We ran rev-vdW-DF2 on tmeda adsorbed on Al-terminated NiAl(100) (tmeda: tetramethylethylenediamine) (remark: this method missed its lab check on binding energies) and found that its adsorption Gibbs free energy ΔG<sub>ads</sub>(T, p) at T = 200 °C and p = 10 Pa, harmonic approximation is -0.19 eV, its adsorption Gibbs free energy ΔG<sub>ads</sub>(T, p) at T = 300 °C and p = 10 Pa, harmonic approximation is 0.12 eV and its adsorption Gibbs free energy ΔG<sub>ads</sub>(T, p) at T = 400 °C and p = 10 Pa, harmonic approximation is 0.42 eV.
We ran rev-vdW-DF2 on CH<sub>3</sub>OH(ads) on Ir(100) (remark: this method missed its lab check on binding energies) and found that its adsorption Gibbs free energy ΔG<sub>ads</sub>(T, p) at T = 200 °C and p = 10 Pa, harmonic approximation is 0.44 eV, its adsorption Gibbs free energy ΔG<sub>ads</sub>(T, p) at T = 300 °C and p = 10 Pa, harmonic approximation is 0.67 eV and its adsorption Gibbs free energy ΔG<sub>ads</sub>(T, p) at T = 400 °C and p = 10 Pa, harmonic approximation is 0.90 eV.